DFT-PBE gives Cd2BiCl in R3m (on the lattice of Hg2BiCl) an avg. NN distance r$_{NN}$ of 2.873 Å and an average Cd-site bond length (4 nearest neighbors) of 2.950 Å.
DFT-PBEsol gives PtRuGeSi in Pm, No. 6 (constrained to the PtNiGeSi lattice) an avg. NN distance r$_{NN}$ of 2.403 Å and an average Ru-site bond length (10 nearest neighbors) of 2.593 Å.
r2SCAN+D3(BJ) predicts that ordered Hf$_{0.5}$Zr$_{0.25}$Ti$_{0.25}$Se$_{2}$ in P$\bar{3}$m1, No. 164 (under biaxial strain of +2.4% in the (0001) plane, other dimensions fixed) has an avg. NN distance r$_{NN}$ of 2.664 Å, a shortest Ti–X distance (X in the first shell) of 2.610 Å and a longest center-to-vertex distance in the Ti coordination polyhedron of 2.610 Å.
DFT-PBEsol gives HfSnO$_{4}$ in P2$_{1}$/m, No. 11 (under biaxial strain of +1% in the (010) plane, other dimensions fixed) an avg. NN distance r$_{NN}$ of 2.041 Å, a shortest Hf–X distance (X in the first shell) of 2.012 Å and a longest center-to-vertex distance in the Hf coordination polyhedron of 2.364 Å.
DFT-PBE predicts that ordered Ge$_{0.5}$Si$_{0.5}$O$_{2}$ in Cc, No. 9 (biaxial ε$_{∥}$ = +1.6%, (001) plane) (remark: doubtful) has an avg. NN distance r$_{NN}$ of 1.663 Å, a shortest O–X distance (X in the first shell) of 1.637 Å and a longest center-to-vertex distance in the O coordination polyhedron of 1.773 Å.
DFT-PBE predicts that Mg$_{6}$ZnS$_{7}$ in R$\bar{3}$m, No. 166 (under biaxial strain of -2.25% in the (0001) plane, other dimensions fixed) has an avg. NN distance r$_{NN}$ of 2.563 Å, a shortest S–X distance (X in the first shell) of 2.533 Å and a longest center-to-vertex distance in the S coordination polyhedron of 2.581 Å.
DFT-PBEsol predicts that ordered InSe$_{0.25}$S$_{0.75}$ in Pm, No. 6 (sheared by +2.4% between the [001] and [010] axes) has an avg. NN distance r$_{NN}$ of 2.539 Å, a shortest In–X distance (X in the first shell) of 2.511 Å and a longest center-to-vertex distance in the In coordination polyhedron of 2.780 Å.
DFT (r2SCAN) gives SrPd$_{2}$Sb$_{2}$ in I4/mmm, No. 139 (constrained to the SrPd$_{2}$As$_{2}$ lattice) an avg. NN distance r$_{NN}$ of 2.703 Å and an average Sb-site bond length (5 nearest neighbors) of 2.555 Å.